Simulation summary

HSE06 run on hafnon (HfO4Si), K_i (remark: this charge state isn't settled) finished: nearest-neighbour distance dNN of K (neighbour: O), charge -3 = 2.18 Å